Calculated properties

[r2SCAN meta-GGA] tetragonal PbTiO3 (P4mm), interstitial Si (remark: this charge state isn't settled): shortest Si–O bond length, q = +3 = 1.72 Å
[r2SCAN meta-GGA] ferroelectric orthorhombic zirconium dioxide, Si at an interstitial site (remark: this charge state isn't settled): shortest Si–O bond length, q = -1 = 1.74 Å, shortest Si–O bond length, q = -2 = 1.78 Å
[HSE06 hybrid DFT] tetragonal BTO (P4mm), Si substituting for Ba (remark: the perfect host is probably unstable at 0 K): shortest Si–O bond length, q = +2 = 1.68 Å, off-centre displacement of the Si atom at charge +2 = 1.52 Å, shortest Si–O bond length, q = +1 = 1.78 Å, off-centre displacement of the Si atom at charge +1 = 1.25 Å, shortest Si–O bond length, q = 0 = 1.79 Å, off-centre displacement of the Si atom at charge 0 = 1.00 Å
[r2SCAN meta-GGA] paratellurite (tellurium dioxide), Si at an interstitial site (remark: this charge state isn't settled): shortest Si–O bond length, q = +4 = 1.62 Å, shortest Si–O bond length, q = +3 = 1.62 Å, shortest Si–O bond length, q = +1 = 1.62 Å
[r2SCAN meta-GGA] Pb2ZrTiO6 (R3m), Si on O's site, on the 9b site with 1 Ti + 1 Zr neighbours at a mean 2.05 Å: shortest Si–O bond length, q = +4 = 1.68 Å, off-centre displacement of the Si atom at charge +4 = 1.96 Å, shortest Si–O bond length, q = +2 = 1.68 Å, off-centre displacement of the Si atom at charge +2 = 1.33 Å, shortest Si–Ti bond length, q = -2 = 2.34 Å, off-centre displacement of the Si atom at charge -2 = 0.35 Å
[DD-RSH-CAM] ceria (cerium dioxide), Si substituting for O (remark: this charge state isn't settled): shortest Si–O bond length, q = +6 = 1.63 Å, off-centre displacement of the Si atom at charge +6 = 2.15 Å, shortest Si–O bond length, q = +3 = 1.67 Å, off-centre displacement of the Si atom at charge +3 = 0.43 Å, shortest Si–Ce bond length, q = -2 = 2.55 Å, off-centre displacement of the Si atom at charge -2 = 0.00 Å
[DD-RSH-CAM] ferroelectric LN (R3c), Si at an interstitial site (remark: the guest may have taken a host atom's site; this charge state isn't settled): shortest Si–O bond length, q = +4 = 1.78 Å
[HSE06 hybrid DFT] YAG (yttrium aluminum garnet) (Ia-3d), Si substituting for Y: shortest Si–O bond length, q = +1 = 1.71 Å, off-centre displacement of the Si atom at charge +1 = 0.88 Å, shortest Si–O bond length, q = -1 = 1.85 Å, off-centre displacement of the Si atom at charge -1 = 0.65 Å
[r2SCAN meta-GGA] HfZrO4 (P21), Si on O's site, an ordered alloy, on the 2a site with 2 Zr + 1 Hf + 1 O neighbours at a mean 2.21 Å: shortest Si–O bond length, q = +6 = 1.77 Å, off-centre displacement of the Si atom at charge +6 = 2.35 Å, shortest Si–O bond length, q = +2 = 1.73 Å, off-centre displacement of the Si atom at charge +2 = 1.12 Å, shortest Si–O bond length, q = +1 = 1.83 Å, off-centre displacement of the Si atom at charge +1 = 1.04 Å
[DD-RSH-CAM] rutile titania, Si substituting for Ti: shortest Si–O bond length, q = +2 = 1.69 Å, off-centre displacement of the Si atom at charge +2 = 0.28 Å, shortest Si–O bond length, q = +1 = 1.76 Å, off-centre displacement of the Si atom at charge +1 = 0.15 Å, shortest Si–O bond length, q = 0 = 1.80 Å, off-centre displacement of the Si atom at charge 0 = 0.00 Å
[HSE06 hybrid DFT] sapphire (aluminum oxide), Si substituting for O: shortest Si–O bond length, q = +2 = 1.75 Å, off-centre displacement of the Si atom at charge +2 = 1.09 Å, shortest Si–O bond length, q = +1 = 1.81 Å, off-centre displacement of the Si atom at charge +1 = 0.83 Å, shortest Si–O bond length, q = 0 = 1.93 Å, off-centre displacement of the Si atom at charge 0 = 0.68 Å
[r2SCAN meta-GGA] corundum-type gallium(III) oxide, Si substituting for O: shortest Si–O bond length, q = 0 = 1.79 Å, off-centre displacement of the Si atom at charge 0 = 0.87 Å, shortest Si–Ga bond length, q = -2 = 2.15 Å, off-centre displacement of the Si atom at charge -2 = 0.06 Å